First-principles data

| formula | space group | theory | remark | heat of formation [eV atom⁻¹] |
|---|---|---|---|---|
| Ba$_{2}$FeRuSe$_{6}$ | Fm$\bar{3}$m | WC | doubtful: it includes the strain energy of another functional's geometry | -0.76 |